{"formula": "C12H17N3O2", "sg": "P-1, no. 2", "xc": "r2SCAN+rVV10", "density-of-states mass of conduction electrons [m_0]": 5.0, "CB effective density of states at 300 K [cm⁻³]": 2.8e+20, "ΔE to next CB [eV]": 0.19, "effective mass (holes) [m_0]": 16, "effective hole mass for density of states calculations [m_0]": 10, "effective density of states in the valence band at 300 K [cm⁻³]": 8.4e+20}
{"formula": "Cs2AuH5", "sg": "I4mm, no. 107", "xc": "r2SCAN", "density-of-states mass of conduction electrons [m_0]": 1.5, "CB effective density of states at 300 K [cm⁻³]": 4.5e+19, "ΔE to next CB [eV]": 2.15, "effective mass (holes) [m_0]": 1.8, "effective hole mass for density of states calculations [m_0]": 3.7, "effective density of states in the valence band at 300 K [cm⁻³]": 1.8e+20}
{"formula": "C34H18O2", "sg": "C2", "xc": "r2SCAN+rVV10", "density-of-states mass of conduction electrons [m_0]": 10, "CB effective density of states at 300 K [cm⁻³]": 8.3e+20, "ΔE to next CB [eV]": 0.00, "effective mass (holes) [m_0]": 4.4, "effective hole mass for density of states calculations [m_0]": 7.4, "effective density of states in the valence band at 300 K [cm⁻³]": 5e+20}
{"formula": "Cs3Bi(PO4)2", "sg": "P-3m1, no. 164", "xc": "r2SCAN", "density-of-states mass of conduction electrons [m_0]": 0.65, "CB effective density of states at 300 K [cm⁻³]": 1.3e+19, "ΔE to next CB [eV]": 0.97, "effective mass (holes) [m_0]": 3.1, "effective hole mass for density of states calculations [m_0]": 4.7, "effective density of states in the valence band at 300 K [cm⁻³]": 2.6e+20}